Simulation summary

1. BaSn2Te3 (C2/c, #15): PET-OMat-S (machine-learned potential) bulk modulus B_0 14 GPa
2. Ga4MgSr (P-6m2, #187): DFT-PBEsol bulk modulus B_0 51 GPa
3. NSnTi2 (R-3m, #166): PET-OMAD-S (machine-learned potential) bulk modulus B_0 138 GPa
4. Au4Bi3In2Sb2Sn (I-42m, #121): DFT-PBEsol bulk modulus B_0 78 GPa